{"formula": "Al3GaO6", "sg": "R-3", "case": "R-3 order with 29% unlike pairs", "xc": "DFT-PBEsol", "energy relative to the R3 ordering [meV per atom]": 1.295}